When the bound B–vacancy pair, with the vacancy on the Zr site, in ZrC (zirconium monocarbide) (Fm-3m, cubic) (4-fold C-coordinated B, matrix C moved away from the lattice positions) is calculated with DFT-r2SCAN, the minimum B-C distance is 1.67 angstrom, the B–vacancy distance (vacancy on the nearest ideal Zr site) is 0.85 angstrom and the d(B–nearest vacant C site) is 2.9 angstrom. When Zr(MeCp)2 adsorbed on Al-terminated D023-ZrAl3(110) is calculated with optB88-vdW//rev-vdW-DF2 (remark: the same calculation in rev-vdW-DF2 missed its lab check), the E_form (ref. Zr(s), CH₄(g), H₂(g)) is 9.50 eV. We ran DFT-r2SCAN on H_i in a-In-Mg-O (In:Mg = 5:1) (sample of 18 electron-trapping sites, Fermi energy at the conduction band edge) (remark: a learned potential made the glass; not checked against measurements) and found that its percentage of sites whose stable charge state is +1 is 100 %. When an ordered monolayer of the carboxylic acid C11H5F17O2 (R-COOH → RCOO* + H*, R = 1H,1H,2H,2H-perfluorodecyl, H* on a surface anion) on bare rutile TiO2(110) is calculated with rev-vdW-DF2 (remark: this kind of calculation missed its lab check; sensitive to the slab's thickness; at one density or more, protons moved, so the layer isn't quite the equation's product), the surface density that minimises the energy per adsorbed molecule (2.09, 2.61 and 3.49 compared) is 2.09 molecules/nm². We ran PBEsol on HSE06 geometries on Zn on Al's site next to Zn on Al's site in wurtzite AlN (P63mc) (charge +1, spin 3/2, about Cs symmetry, nucleus: N with 2 Al at 1.86 to 1.92 Å and 2 Zn at 1.99 Å, 3.27 Å from the atom with the most spin) and found that its ¹⁴N isotropic hyperfine coupling constant is 3.30 MHz, its ¹⁴N anisotropic hyperfine constant b (A∥ = a + 2b) is 4.79 MHz, its ¹⁴N nuclear quadrupole coupling constant is 2.95 MHz and its ∫(ρ↑ − ρ↓) dV over the atom's Voronoi cell is 0.432 electrons. When a Ga atom (neighbours O at 1.84, 1.87, 1.89 and 2.09 Å; H at 1.77 Å; nearest metal Zn at 2.93 Å; 1.77 Å from the defect) at interstitial H (charge -1; as H on metal; nearest metals Ga at 1.8 Å, In at 1.9 Å, Ga at 3.1 Å, Ga at 3.3 Å and Ga at 3.3 Å) in amorphous In-Ga-Zn oxide (In:Ga:Zn = 1:3:2) is calculated with HSE06 on r2SCAN geometries (remark: such values missed their lab check; a learned potential made the glass; usually not the lowest form at this charge; includes a lasting rearrangement of the glass), the nuclear quadrupole coupling constant C_Q of ⁷¹Ga is -19.1 MHz and the EFG asymmetry parameter η is 0.45. We ran PBE0-D3(BJ) on r2SCAN+rVV10 geometries on the reaction Hf-O + H2S → Hf-SH + H-O of one molecule with one Hf-O bond in HfO₂ with an amorphous structure (single reaction site picked for a low TS: breaking bond 2.12 Å, first shell of attacked Hf 7 O, first shell of leaving O 3 Hf, angles to the bond at leaving atom 103° and 141°) (remark: a learned potential made the glass; the attacked bond doesn't fully break; a higher saddle may lie on the way) and found that its calculated HOMO–LUMO gap of the transition-state cell at Γ is 6.05 eV. We ran LDA on r2SCAN+rVV10 geometries on a freestanding HfO₂ membrane with (100) faces and 6 cation layers, derived from the polar oIII polymorph (Pca2_1) (polar along c, 1×2 lateral cell, bare faces, La–F co-doping (1 La for Hf, 1 F for O) per 51 Å², at the outermost cation layer) (remark: not checked against measurements; the doped film is only metastable) and found that its La incorporation energy from hexagonal La₂O₃ and HF with monoclinic HfO₂ and H₂O formed is -2.722 eV per La and its vacuum-level step change ΔΔE_vac (doped minus undoped, dopant side minus opposite side) is -0.98 eV. We ran DFT-HSE06 on Gd on Sb's site in orthorhombic Sb2Se3 (Pnma) (on the 4c site with 6 Se neighbours at a mean 2.95 Å, with the pure elements as reservoirs) (remark: the guest's 4f shell is frozen; not checked against measurements) and found that its formation energy with the Fermi level at midgap is -4.47 eV, its most stable charge state with the Fermi level at midgap is 0.00 e, its formation energy at the VBM for charge state +2 is -5.14 eV, its formation energy at the VBM for charge state 0 is -4.47 eV and its formation energy at the VBM for charge state -2 is -1.71 eV. When S on O's site in alpha-quartz GeO2 (P3121) (net spin 1 μB at charge +1 and 0 μB at charge 0) is calculated with DFT-HSE06 (remark: the same atoms are lower as another defect; such values missed their lab check), the E_rel (q = +1, from the q = 0 geometry) is 0.93 eV, the S (q = +1, from the q = 0 geometry) is 25, the effective phonon energy ħΩ in charge state +1, along the +1/0 configuration coordinate is 29 meV, the E_rel (q = 0, from the q = +1 geometry) is 1.01 eV, the S (q = 0, from the q = +1 geometry) is 25 and the effective phonon energy ħΩ in charge state 0, along the +1/0 configuration coordinate is 32 meV. When the Sb_Si-Pt_Si complex in Si (silicon) (most stable configuration of each charge state) is calculated with DD-r2SCAN (remark: the spin is unsure), the relaxation volume in charge state -1 with the Fermi level at the valence band maximum is 10.5 Å3, the relaxation volume ΔV_rel of the -1 charge state, Fermi energy at the conduction band edge is 13.2 Å3, the lowest (most negative or least positive) strain derivative of the formation energy among defect orientations, (001) biaxial tension, charge state -1, Fermi level at the valence band maximum is -204 meV/%, the (dE_f/dε_∥)_max over orientations, (001) biaxial strain, tension positive, q = -1, EF = E_VBM is -21 meV/%, the rate of change of the formation energy with uniaxial-stress tensile strain along [110], q = -1, Fermi energy at the valence band edge, lowest value over orientations is -112 meV/% and the strain coefficient of the formation energy (tension positive) for uniaxial loading along [110] with free lateral relaxation, most positive over orientations, charge -1, Fermi level at EV is 33 meV/%. When the etch step (*N)2SiF2 + CH3F(g) → (*N)SiF3 + *N(CH3) (CH3F breaking the Si-N back bond; once the site has reacted with 1 HF; the site also has a dative bond to *NH2) on β-Si₃N₄(0001) with F and NH coverages of 6.0 and 6.0 nm⁻² (periodic slab with a lateral area of 1.50 nm²) is calculated with HSE06-D3(BJ)//r2SCAN+rVV10 (remark: r2SCAN+rVV10 missed its lab check on barriers), the activation energy from the adsorbed state is 2.72 eV, the E(TS) − E(separated reactants) is 2.48 eV, the reverse activation energy is 2.12 eV and the largest energy rise from any state to a later one on the reaction profile (overall barrier) is 2.72 eV. When Al,Nb co-doped antipolar orthorhombic Pbca HfO₂ with 6.25% Al and 6.25% Nb on the cation sites (on a (001) polar-phase template at -2% epitaxial strain, in its own energetically favored orientation, one Hf₂₈Al₂Nb₂O₆₄ quasirandom configuration) is calculated with DFT-r2SCAN (remark: not checked against measurements), the total energy difference with respect to the Pca2_1 ferroelectric film is -6.6 meV per formula unit. We ran DFT-r2SCAN on an O atom (neighbours Zn at 1.96 Å (which has 4 O), In at 2.28 Å (5 O), In at 2.30 Å (6 O), In at 2.31 Å (3 O); 3.04 Å from the defect) at an O vacancy with one H 3.0 Å away (charge -1; as H on metal; the missing O was bonded to 2 In and 1 Zn; the metals nearest to the vacant site are In at 1.4 Å, In at 2.4 Å, Zn at 2.6 Å, Ga at 3.1 Å and In at 3.7 Å) in reduced-density amorphous InGaZnO₄ (ρ = 4.75 g cm⁻³) (remark: not checked against measurements; a learned potential made the glass; metals trap two of the electrons, and in HSE06 such forms are almost never as stable as charge +1; without the cell's charged background, about 0.2 eV higher per unit of positive charge; with the core hole its sign may differ) and found that its O 1s binding energy shift without final-state effects, relative to the O average in the defect-free film is -0.23 eV and its initial-state contribution to the O 1s binding energy shift, referenced to the same atom with no defect present is -0.54 eV. We ran r2SCAN+rVV10 on a single Y atom adsorbed on monolayer WSe₂ (remark: this method missed its lab check on metal adatoms) and found that its ΔE_ads from the free atom (negative = exothermic) is -1.683 eV. When the Y_Zr-N_O complex in ordered Hf₀.₅Zr₀.₅O₂ (Pc, monoclinic) (atomically ordered alloy, global-minimum geometry for each charge state q) is calculated with DD-r2SCAN (remark: not checked against measurements), the algebraically smallest eigenvalue of Pij, the elastic dipole tensor, in the 0 charge state (positive if the crystal expands) is 4.1 eV, the middle principal value of the elastic dipole tensor Pij at q = 0 (positive = expands the crystal) is 16.4 eV and the highest principal component of the elastic dipole tensor, P_max (charge state 0, positive for expansion of the host) is 22.8 eV. We ran G0W0@ωB97X-D3(BJ)//ωB97X-D3(BJ) on gaseous Ir(SiH3) (name: (silyl)iridium) (remark: not checked against measurements) and found that its vertical ionization energy from occupied level 1 (counted from the HOMO, degenerate levels as one) is 8.4 eV, its vertical ionization energy from occupied level 2 (counted from the HOMO, degenerate levels as one) is 8.7 eV, its vertical ionization energy from occupied level 3 (counted from the HOMO, degenerate levels as one) is 9.4 eV, its vertical ionization energy from occupied level 4 (counted from the HOMO, degenerate levels as one) is 9.4 eV, its vertical ionization energy from occupied level 5 (counted from the HOMO, degenerate levels as one) is 9.6 eV and its vertical ionization energy from occupied level 6 (counted from the HOMO, degenerate levels as one) is 10.3 eV. We ran r2SCAN+rVV10 on the reaction NH3 → NH2* + H* (dissociative adsorption) on bare Rh(111) (0.99 nm² cell) (remark: r2SCAN+rVV10's magnetism here may be an artefact) and found that its R(H-N) in the transition-state geometry, bond broken is 1.43 angstrom and its lower-bound estimate of the transition structure's imaginary frequency is 1184 cm-1. When Pt (platinum) (Fm-3m, cubic) (fully relaxed (110)[1-10] shear deformation) is calculated with DFT-r2SCAN (remark: this method missed its lab check; a lower, probably false magnetic state was set aside; sensitive to the electronic smearing; in r2SCAN an instability sets in before the peak), the ideal shear strength (ISS) taken as the first peak in true stress is 4.04 GPa and the theoretical strength as a fraction of the shear modulus (τth/μ) is 0.094. When the reactant-side complex (gas-phase oxidative addition, Mo(C₆H₆)(CO)₂ + CH₃OH → MoH(C₆H₆)(CH₃O)(CO)₂) (S = 0) is calculated with ωB97M-V//ωB97X-D3(BJ) (remark: not checked against measurements), the relative enthalpy at 298 K (vs. separated reactants) is -85.7 kJ mol⁻¹. When the aqueous cleavage of the Si-Si bond of SiH3-SiH3 (a cluster model of silicon) by F⁻ (2 further explicit waters, etchant at 1 mol/L, associative path) is calculated with DLPNO-CCSD(T)/CBS//B3LYP-D4 plus ωB97M-V/SMD solvation (remark: this method missed its lab check), the relative free energy of the product complex (PC) at 25 °C, with the sum of the isolated reactants set to zero is -44.0 kJ mol⁻¹. We ran PBEsol + a Boltzmann size-effect model on YCoGe₂ (Cmcm, orthorhombic) (Fuchs–Sondheimer p = 0, no grain-boundary scattering, averaged over orientations) (remark: not checked against measurements; its bulk resistivity comes from a calculation that missed its lab check) and found that its electrical resistivity as a 5 nm thin film at 295 K is 49.8 μΩ·cm, its electrical resistivity as a 10 nm thin film at 295 K is 39.9 μΩ·cm, its electrical resistivity as a 20 nm thin film at 295 K is 34.8 μΩ·cm and its electrical resistivity as a 50 nm thin film at 295 K is 32.0 μΩ·cm. We ran DFT-HSE06 on a near-interface O interstitial at HfO₂ on GaN(0001) (0.3 Å into the GaN from interface 1, the Ga face, (0001), of GaN against HfO2, bonded to 1 Ga + 1 N at charge 0, bonded to 1 Ga + 2 Hf at charge -2) (remark: one site in one model; shallow levels aren't counted; the defect moves or rebonds away from this site; its depth differs with its charge) and found that its lowest-energy charge state with the Fermi level at the GaN valence band edge is 0.00 e and its favored charge state under n-type-limit conditions, EF = EC of GaN is -2 e. When the Na_Zn-N_O complex in ZnO (zinc(II) oxide) (charge +2, C1 symmetry, local vibrational mode: the highest of 2, mainly a stretch of O-N) is calculated with DFT-r2SCAN (remark: its lab check passed, but had no case like this), the harmonic ¹⁴N → ¹⁵N isotope shift for the defect N atom is -26.1 cm-1 and the Δω_harm (¹⁶O → ¹⁸O at an O site 1.26 Å from the defect N) is -37.2 cm-1. We ran DFT-r2SCAN on vacancy-assisted Zr migration in TiB₂ (titanium diboride) (P6/mmm, hexagonal) (substituting for Ti, as a complex with a vacant Ti site) and found that its q_Bader(Zr) at the transition state is 1.64 e, its local magnetic moment on Zr in the transition state is 0 μ_B, its transition-state relaxation volume is 8.3 Å3, its d_min(Zr-B) at the TS is 2.18 angstrom and its d_min(Zr-Ti) at the TS is 2.72 angstrom. When an O atom (bonded to 2 Zn at 1.97 to 2.29 Å and 2 In at 2.14 to 2.21 Å; 2.6 Å from the defect's centre; 3.2 Å into the amorphous In3GaZn2O8 from the interface) at an O vacancy (charge 0; 5.2 Å into the amorphous In3GaZn2O8 from the interface) in a stack of amorphous In₃GaZn₂O₈ capped with amorphous Al₂O₃ is calculated with HSE06 ΔSCF (remark: atoms' shifts narrowly missed their lab check; one small model of the interface), the O 1s core-level shift with respect to the mean binding energy in the interior of a-In₃GaZn₂O₈ without the defect is -0.27 eV. We ran binary-encounter-Bethe (BEB) theory on G0W0 levels//ωB97X-D3(BJ) on gaseous Ti(OH)3 (name: trihydroxotitanium) (remark: not checked against measurements) and found that its ⟨σ_ion v⟩ for Maxwellian electrons at kT_e = 2 eV is 2.8e-16 m³/s, its ⟨σ_ion v⟩ for Maxwellian electrons at kT_e = 3 eV is 2.1e-15 m³/s, its ⟨σ_ion v⟩ for Maxwellian electrons at kT_e = 5 eV is 1.3e-14 m³/s and its ⟨σ_ion v⟩ for Maxwellian electrons at kT_e = 10 eV is 6.7e-14 m³/s. We ran TASK on r2SCAN geometries on Cd-substituted InAlP₂ (P-4m2, 6.25% of In atoms replaced, dopant density 6.8×10²⁰ cm⁻³) (ordered alloy, neutral dopants in a periodic supercell, undoped r2SCAN lattice parameters, without SOC) (remark: the same calculation in HSE06 missed its lab check; the band edge that is followed isn't the host's outermost in this method) and found that its calculated Eg(charged) − Eg(neutral) for the undoped host with as many holes in jellium is 0.032 eV. When a near-interface H interstitial at SiO₂ on GaN(1-100) (0.1 Å into the amorphous SiO2 from interface 1, bonded to 1 N at charge +1, bonded to 1 N at charge -1, Fermi level at the VBM of GaN, against H2 molecules) is calculated with DFT-HSE06 (remark: one site in one model; its depth differs with its charge; not checked against measurements), the E^f (q = +1) is -1.94 eV. We ran HSE06 on r2SCAN geometries on an O atom (bonded to 2 In and 1 Ga; 3.76 Å from the defect) at an O vacancy (charge +2; the missing O was bonded to 2 Ga and 1 Zn; nearest metals Ga at 1.9 Å, Zn at 2.1 Å, Ga at 2.6 Å, Ga at 3.4 Å and Ga at 3.4 Å) in amorphous In-Ga-Zn-O (In:Ga:Zn = 1:4:1) (remark: such values missed their lab check; a learned potential made the glass; includes a lasting rearrangement of the glass) and found that its ¹⁷O QCC (C_Q) is 5.54 MHz. We ran r2SCAN ΔSCF on HSE06 geometries on a Si atom (bonded to 3 Si at 2.33 to 2.38 Å; 2.1 Å from the defect's centre; 3.0 Å into the Si from the interface) at a Si vacancy (charge -2; 2.9 Å into the Si from the interface) in a stack of SiO₂/Si(110) interface (remark: atoms' shifts narrowly missed their lab check; one small model of the interface; the frozen core made Si's shifts 12% too large in test molecules) and found that its BE(Si 2p) − mean BE(Si 2p inside defect-free Si) is -1.36 eV. We ran DFT-HSE06 on a Co_Al center in corundum (aluminum oxide) (total spin moment of 2 μB in the 0 charge state and 3 μB in the -1 charge state, with a metastable structure in the 0 charge state) (remark: a lower electronic state was found) and found that its charge-state transition level (−1/0) referenced to the VBM is 2.61 eV and its charge-state transition level (−1/0) under the CBM is 5.50 eV.